{"formula": "tetragonal Pt2CoMgB", "sg": "P4/mmm, tetragonal", "xc": "MGGAC", "computed band gap Eg [eV]": 0.00}
{"formula": "tetragonal VZrHf2O8", "sg": "P-42m, tetragonal", "xc": "HSE", "computed band gap Eg [eV]": 2.65}
{"formula": "B2 RhAl", "sg": "Pm-3m", "case": "+2% biaxial strain in the (110) plane, other dimensions held", "xc": "HSEsol", "computed band gap Eg [eV]": 0.00}
{"formula": "trigonal BiZn2Rh3", "sg": "P-3m1, trigonal", "xc": "HSE", "computed band gap Eg [eV]": 0.00}
{"formula": "orthorhombic Nb2TaP3", "sg": "Immm, orthorhombic", "case": "external pressure of 3 GPa", "xc": "WC", "computed band gap Eg [eV]": 0.00}
{"formula": "AgCuS6", "sg": "C2/m", "xc": "HSE", "computed band gap Eg [eV]": 0.00}
{"formula": "HfZr2CrC4", "sg": "P-1", "case": "C2/m order", "xc": "HSE03", "computed band gap Eg [eV]": 0.00}
{"formula": "hexagonal RuBaO3", "sg": "P63mc, hexagonal", "case": "-3% (10-10) biaxial strain", "xc": "PBEsol+DMFT", "computed band gap Eg [eV]": 0.00}
{"formula": "hexagonal BiAg3Ca3P2", "sg": "P-6, hexagonal", "xc": "r²SCAN", "computed band gap Eg [eV]": 0.00}
{"formula": "hexagonal AuV4AsO2", "sg": "P-6m2, hexagonal", "case": "same cell size and shape as Ti4AuAsO2", "xc": "GGA-PBEsol", "computed band gap Eg [eV]": 0.00}
{"formula": "La4In5S13", "sg": "Pbam", "xc": "r2SCAN+D4", "computed band gap Eg [eV]": 0.00}
{"formula": "trigonal W2HfO8", "sg": "P-3m1, trigonal", "xc": "rev-vdW-DF2", "computed band gap Eg [eV]": 3.64}
{"formula": "monoclinic W3Zr3C5", "sg": "Cm, monoclinic", "xc": "GGA-PBEsol", "computed band gap Eg [eV]": 0.00}
{"formula": "tetragonal PbSn8", "sg": "I4/mmm, tetragonal", "xc": "GGA-PBEsol", "computed band gap Eg [eV]": 0.00}
{"formula": "tetragonal B2PAs", "sg": "I-42d, tetragonal", "xc": "HSE", "computed band gap Eg [eV]": 1.87}
{"formula": "Y2Cu2Se", "sg": "P-6m2", "xc": "GGA-PBEsol", "computed band gap Eg [eV]": 0.00}
{"formula": "MgCdPbHgSe4", "sg": "I-4", "case": "at 6 GPa", "xc": "HSE", "computed band gap Eg [eV]": 1.69}
{"formula": "trigonal Ni2Cu2ScLa", "sg": "P-3m1, trigonal", "xc": "GGA-PBEsol", "computed band gap Eg [eV]": 0.00}
{"formula": "hexagonal PbTi4C2Se", "sg": "P-6m2, hexagonal", "xc": "HSE", "computed band gap Eg [eV]": 0.00}
{"formula": "In2MnZnF6", "sg": "Fm-3m", "xc": "HSEsol", "computed band gap Eg [eV]": 3.61}
{"formula": "monoclinic WScMg2O6", "sg": "C2/m, monoclinic", "xc": "GGA-PBEsol", "remark": "doubtful: a missing or small moment may come from starting with too little spin, or none", "computed band gap Eg [eV]": 0.00}
{"formula": "orthorhombic Pd2Ru3Sc6", "sg": "Immm, orthorhombic", "xc": "SOGGA", "computed band gap Eg [eV]": 0.00}
{"formula": "tetragonal Sr2Ca2AsBiO", "sg": "I4mm, tetragonal", "case": "+1.5% (110) biaxial strain", "xc": "HSE", "computed band gap Eg [eV]": 1.59}
{"formula": "hexagonal GaNiHf", "sg": "P-62m, hexagonal", "case": "+3% strain along the [0001] axis, no transverse cell relaxation", "xc": "SCAN", "computed band gap Eg [eV]": 0.00}
{"formula": "TiRh", "sg": "Pmma", "xc": "HSEsol", "computed band gap Eg [eV]": 0.00, "experimental value": "TiRh (phase not stated): band gap 0 eV (a metal, no gap)"}
{"formula": "M'-LuTaO4", "sg": "P2/c", "case": "-0.75% biaxial strain in the (010) plane", "xc": "HSE", "computed band gap Eg [eV]": 5.70}
{"formula": "orthorhombic Sr3BaO8", "sg": "Fmmm, orthorhombic", "xc": "RS-DDH", "computed band gap Eg [eV]": 5.33}
{"formula": "monoclinic C7H5F2NO", "sg": "P21, monoclinic", "case": "external pressure of 2 GPa", "xc": "r2SCAN+D3(BJ)", "computed band gap Eg [eV]": 3.77}
{"formula": "Co2FeAl", "sg": "Fm-3m", "case": "+2.4% biaxial strain in the (110) plane, other dimensions held", "xc": "r²SCAN", "computed band gap Eg [eV]": 0.00}
{"formula": "cubic PtO", "sg": "Fm-3m, cubic", "xc": "HSE", "computed band gap Eg [eV]": 0.00, "experimental value": "PtO (phase not stated): band gap 1.3 eV (anodic passive film on the metal)"}
{"formula": "cubic In6Sr4O12S", "sg": "I-43m, cubic", "xc": "DD-RSH-CAM", "computed band gap Eg [eV]": 4.03}
{"formula": "SrNiCuSi", "sg": "P63mc", "case": "-0.8% uniaxial strain along [11-20]", "xc": "v2-sregTM", "computed band gap Eg [eV]": 0.00}